1. Mg3Al2Ge3 in Pnma, (203) surface: r2SCAN electron work function 3.7 eV
2. 4H-SnS2 in P63mc: G₀W₀@r2SCAN (with r2SCAN's spin-orbit coupling added) computed minimum direct band gap (G0W0+SOC) 2.41 eV, computed direct QP gap minus fundamental QP gap (G_0W_0, SOC included) 0.27 eV
3. hexagonal Cl8 Cs3 Nb1 in No. 186: r2SCAN+rVV10 G 6 GPa, E-modulus 15 GPa
4. NdPt2Zn9 in I41/amd: r2SCAN mass density 9.80 g/cm^3, energy above the lowest-energy combination of other phases 0 meV/atom, electronic DOS g(E$_{F}$) 0.44 per eV per atom
5. γ-CuBr: HSE06 computed energy band gap 2.2 eV [experiment: band gap 2.91 eV (γ, 298 K, direct)]
6. cubic In1 Ni4 Zr1 in No. 216, (100) facet: the study of adsorption in HSE06+D4 (starting from r2SCAN's structures) ΔE$_{ads}$ of S (HSE06-D4) -2.64 eV
7. monoclinic Cu1 In1 Mg2 Se4 in No. 8: HSE06 computed E$_{g}$^dir 1.00 eV, computed E$_{gap}$ with SO coupling 0.98 eV
8. tetragonal Fe1 Nb4 Si1 in No. 124: r2SCAN+rVV10 G 100 GPa, E-modulus 256 GPa